First-principles data

low-density amorphous InGaZnO$_{4}$ (5.53 g/cm³), O atom (bonded to 2 In and 2 Zn at 2.05 to 2.14 Å), pristine structure from quench run 6 / HSE06 on r²SCAN geometries (remark: such values missed their lab check; a learned potential made the glass) / ¹⁷O quadrupole coupling C_Q (eQV_zz/h) -3.42 MHz
[VO$_{2}$(H$_{2}$O)$_{4}$]⁺(aq) + C$_{4}$H$_{6}$O$_{6}$(aq) ⇌ [VO$_{2}$(C$_{4}$H$_{6}$O$_{6}$)(H$_{2}$O)$_{3}$]⁺(aq) + H$_{2}$O, ligand, in any protonation state: L-tartrate / r²SCAN-D4/SMD//B3LYP-D4 with 12 explicit outer waters (remark: not checked against measurements, and ωB97M-V/SMD's mean absolute error on binding constants is 1.8 log units) / common logarithm of the reaction equilibrium constant at 25 °C -1.9
H-adatom-decorated Fe_W in isolated 1L 2H-WSe$_{2}$ / HSE06 (remark: the same atoms are lower as another defect; such sites, shapes and spins missed their lab check) / distance from Fe to the nearest Se atom, charge state q = +1 2.37 Å / Bader charge on Fe (q = +1) 0.74 e / distance from H to the nearest Se atom, charge state q = +1 1.48 Å / vertical height of H above the outermost atomic layer of the monolayer, charge state +1 1.18 Å / Bader charge on H (q = +1) -0.08 e / distance from Fe to the nearest Se atom, charge state q = 0 2.46 Å
Ba-substituted polar orthorhombic HfO$_{2}$ with Ba on 3.12% of cation sites and 1.56% of the O sites vacant to compensate it, fully relaxed, single Hf$_{31}$BaO$_{63}$ SQS / HSE06 on r²SCAN+rVV10 geometries (remark: not checked against measurements) / calculated energy gap (counting any defect levels) 5.6 eV
SiGe (F-43m) with B on 6.25% of the Ge sites (1.5×10²¹ cm⁻³), ordered alloy, periodic array of neutral dopants, at the undoped r2SCAN lattice, no spin-orbit coupling / HSE06 on r²SCAN geometries (remark: this method missed its lab check) / free-hole optical mass m$_{opt}$ 0.352 m_e / unscreened plasma energy ħω_p 2.40 eV
NHN* → N$_{2}$* + H* on Mo(110) / harmonic transition-state theory on r²SCAN+rVV10//rev-vdW-DF2 (remark: the same calculation in rev-vdW-DF2 missed its lab check on barriers) / log10(k$_{1}$/s⁻¹), forward step, T = 200 °C 2.0 / log10(k$_{1}$/s⁻¹), forward step, T = 300 °C 4.0 / log10(k$_{1}$/s⁻¹), forward step, T = 400 °C 5.4 / log10(k$_{rev}$/s⁻¹) at 300 °C, per site at unit coverages -1.5
junction of amorphous HfO$_{2}$ and amorphous SiO$_{2}$ between TiN(001) slabs with its oxygen content raised by 1.7 atoms per square nanometer, N atom (bonded to 6 Ti at 2.09 to 2.13 Å; 3.0 Å from the defect's centre; 2.1 Å into the electrode from the electrode's outer plane against the amorphous HfO2) at O on N's site (4.2 Å into the electrode from the electrode's outer plane against the amorphous HfO2) in a stack / r²SCAN ΔSCF (remark: atoms' shifts narrowly missed their lab check; one small model of the interface) / XPS binding energy of N 1s with respect to the Fermi level, calibrated to a single experimental line 397.33 eV / E$_{B}$(N 1s) − mean E$_{B}$(N 1s, defect-free electrode interior) 0.15 eV
hexagonal BN, H$_{i}$, at the measured lattice, charge +1, C3v symmetry, local vibrational mode: the only one, mainly a stretch of N-H / PBEsol / harmonic frequency ω 3001 cm^-1
bare Ru(0001) surface, H2O adsorbed on a full inhibitor layer of acetylacetone (enol) (bound by Hacac → C5H7O2* + ½ H2; 2.5 per nm²), slab cell with a surface area of 1.57 nm² / transition-state theory on r²SCAN+rVV10 (remark: this method missed its lab check on layers' densities and losses) / activation energy of non-dissociative desorption at 250 °C (Arrhenius) 0.54 eV / log10 of the pre-exponential factor for molecular desorption in s⁻¹ at 250 °C 16.8 / log10[k$_{des}$,mol (s⁻¹)] at 150 °C 10.3 / log10[k$_{des}$,mol (s⁻¹)] at 250 °C 11.6 / log10[k$_{des}$,mol (s⁻¹)] at 350 °C 12.4 / log10[k$_{des}$,mol (s⁻¹)] at 450 °C 13.0
gas-phase reaction TaF4(OH) → TaF4 + OH / a collision-limit estimate on CCSD(T)//PBE0-D3(BJ) (remark: not checked against measurements) / upper limit of log10 k∞ (k∞ in s⁻¹) at 200 °C -35.9 / upper limit of log10 k∞ (k∞ in s⁻¹) at 300 °C -26.6 / upper limit of log10 k∞ (k∞ in s⁻¹) at 400 °C -20.0
β-Si$_{3}$N$_{4}$(0001) surface with 6.0 NH$_{2}$ and 6.0 NH groups per nm², etch step (*N)2(*NH)Si(NH2) + FNO(g) → (*N)2(*NH)SiF + NH2(NO)(g) (FNO replacing NH2), A = 1.50 nm² per surface cell / transition-state theory on HSE06-D3(BJ)//r²SCAN+rVV10 (remark: r2SCAN+rVV10 missed its lab check on barriers; a lower path may exist) / common logarithm of the reaction frequency per free site in s⁻¹ at 25 °C, gas supplied at 1 Torr -9.6 / common logarithm of the reaction frequency per free site in s⁻¹ at 250 °C, gas supplied at 1 Torr -5.3 / common logarithm of the reaction frequency per free site in s⁻¹ at 600 °C, gas supplied at 1 Torr -2.9 / log10 of the rate constant (s⁻¹) from the adsorbed state at 25 °C -0.6 / log10 of the rate constant (s⁻¹) from the adsorbed state at 250 °C 4.5
CH$_{3}$OH* → CH$_{3}$O* + H* on Rh(111) / harmonic transition-state theory on rev-vdW-DF2 (remark: this method missed its lab check on barriers) / log10(k$_{1}$/s⁻¹), forward step, T = 200 °C 6.1 / log10(k$_{1}$/s⁻¹), forward step, T = 300 °C 7.2 / log10(k$_{1}$/s⁻¹), forward step, T = 400 °C 8.0 / log10(k$_{rev}$/s⁻¹) at 300 °C, per site at unit coverages 5.2 / base-10 logarithm of the reactive sticking coefficient at 300 °C -3.5
Cu3Au (Pm-3m), slip by 1/6[11-2] on (111), between atomic planes 2.22 Å apart, under 3% tensile strain along the plane's normal, counting the work against that constant stress / PBEsol on r²SCAN geometries (remark: not checked against measurements) / γ$_{usf}$ with in-plane atomic positions held fixed and relaxation along the plane normal 160 mJ/m² / γ-surface energy at the full slip vector, atoms relaxed only perpendicular to the slip plane 140 mJ/m²
free-standing (001) slab of polar orthorhombic (Pca21) Hf$_{0.5}$Zr$_{0.5}$O$_{2}$ with 6 cation layers, polar axis c, Hf and Zr in alternate planes, with 2 × (OH⁻ added on the positive face and H⁺ added on the negative face) per 26 Å² cell, faces named by its polarization as cut / r²SCAN+rVV10 (remark: not checked against measurements) / parent-crystal ΔE vs. bulk monoclinic (P21/c) 39.3 meV per cation
bare Ir(111) surface, etch step CF4(g) → CF3 (on 1 Ir) + F (on 1 Ir) (CF4 breaking its C-F bond), A = 1.02 nm² per surface cell / rev-vdW-DF2//r²SCAN+rVV10 (remark: not checked against measurements) / pre-reaction adsorption energy, negative for a bound state -0.14 eV / reaction energy with the separated reactants as the zero of energy -0.08 eV
B–Br pair (neutral atoms, isolated), lowest state found, impact parameter b = 0, vs. E$_{cm}$ / scalar-relativistic Hartree-Fock (remark: not checked against measurements) / classical turning point at 1 eV 1.437 Å / classical turning point at 3 eV 1.372 Å / classical turning point at 10 eV 1.233 Å / classical turning point at 30 eV 1.045 Å / classical turning point at 100 eV 0.787 Å / classical turning point at 300 eV 0.553 Å
one Mo atom adsorbed on 6% biaxially tensile-strained free-standing pristine monolayer 1H-WSe$_{2}$, at the transition state for crossing the sheet / r²SCAN+rVV10 / ΔE$_{def}$(sheet) 0.97 eV
oxygen vacancy (V_O) in amorphous indium gallium zinc oxide with In:Ga:Zn = 1:3:2, simulation cell of 168 atoms, sample ID 8 / HISS (remark: a learned potential made the glass; not checked against measurements) / percolation barrier for migration, referenced to the deepest site, charge +2 1.78 eV
single Mn atom on freestanding 1H-phase MoTe$_{2}$ monolayer with two Te vacancies on opposite faces at nearest sites, adatom at its binding site / r²SCAN+rVV10 (remark: this method missed its lab check) / atom–sheet distance, measured from the sheet's mid-plane 1.95 Å
reaction CHF$_{3}$(g) → CHF$_{2}$(g) + F(g) / ωB97M-V//ωB97X-D3(BJ) (remark: not checked against measurements) / D_0 5.44 eV
diamond cubic Si, Mg$_{i}$, ground-state configuration in each charge state / r2SCAN / principal value of the isotropic elastic dipole tensor, P, for q = +2 and E$_{F}$ = E$_{VBM}$ (positive = expansive) 8.5 eV
amorphous SiO2 with 4.1 OH per nm², reaction O-[C3H9Si]* + SiH(NMe2)3 → O-SiH(NMe2)2* + [C3H9Si]NMe2 (SiH(NMe2)3 = tris(dimethylamino)silane) at a full inhibitor layer of (dimethylamino)trimethylsilane (bound by SiMe3(NMe2) + H* → SiC3H9* + C2H7N; 2.8 per nm²), less one molecule per cell,, 1.45 nm² cell / HSE06-D3(BJ)//r²SCAN+rVV10 (remark: not checked against measurements; one patch of a glass that a learned potential made; the slab has a lower form) / TS energy relative to separated reactants 1.80 eV / surface reaction barrier starting from the adsorbed state 2.57 eV / energy change of reaction from isolated reactants to adsorbed products -0.33 eV / reaction energy between isolated reactants and isolated products 0.09 eV
TiAl (#123), slip by 1/6[11$\bar{2}$] on the (111) plane / r2SCAN / slip vector magnitude 1.647 Å
clean Y$_{2}$O$_{3}$(111), bixbyite (D5_3) structure, reaction Y* + SiF4(g) → [1 Si in Y's place, with 1 F adsorbed]* + YF3(g) at a top Y atom (originally bonded to 5 O), A = 1.94 nm² per surface cell / ωB97M-V//r²SCAN+rVV10 (remark: not checked against measurements) / reaction energy of the conversion 0.37 eV